MgO in Fm-3m, Ga on Mg's site next to Li on Mg's site, charge -1, spin 1/2, about C2v symmetry, nucleus: Mg with 6 O at 2.05 to 2.11 Å, 4.23 Å from the atom with the most spin, mean of 2 alike | r2SCAN on HSE06 geometries (remark: this charge is never the stable one; the isotropic part lacks core polarization) | isotropic part of the ²⁵Mg hyperfine tensor -7.05 MHz | b(²⁵Mg) = (A∥ − a)/2 -0.33 MHz
theta-Al2O3 in C2/m, Mg on Al's site next to Si on Al's site, charge +1, spin 1/2, on the Al site with 4 O at a mean 1.77 Å and the Al site with 6 O at a mean 1.93 Å, about C1 symmetry, nucleus: Si with 4 O at 1.62 to 1.67 Å, part of the defect, 4.38 Å from the atom with the most spin | DD-PBE0 on HSE06 geometries (remark: HSE06, which gave the structure, may spread the hole too far) | net unpaired spin inside the atomic Voronoi polyhedron 0.000 electrons